We ran r²SCAN on La₈Ir₂Pt₃ intermetallic (C2/m) and found that its shear modulus is 15.9 GPa, its Young's modulus (Y) is 41.4 GPa, its Poisson's ratio σ is 0.30, its density is 8.13 g cm⁻³, its hydrostatic bulk modulus is 32.0 GPa and its universal anisotropy factor AU is 0.42. When Zr₃Nb₃Ru₁₀B₄ (zirconium niobium ruthenium boride) (Amm2) is calculated with r²SCAN, the electronic density of states at the Fermi level N(EF) is 0.23 per eV per atom. Experiment gives H5IO6 (P21/c) a formation enthalpy of -762 kJ/mol, or -0.658 eV/atom (monoclinic). We ran r²SCAN+rVV10 on H5IO6 (P21/c) and found that its energy above the convex hull is 35 meV/atom, its cohesion energy is 3.25 eV per atom, its density is 3.54 g cm⁻³ and its formation energy E_f calculated with spin–orbit coupling (SOC) is -0.719 eV per atom. When CoSb₂Se₄ (C2/m) is calculated with r²SCAN+rVV10, the b-axis hole mass mh,b is 0.38 m_0, the a-axis hole effective mass is 0.52 m_0 and the hole effective mass mh* normal to the (001) plane is 3.4 m_0.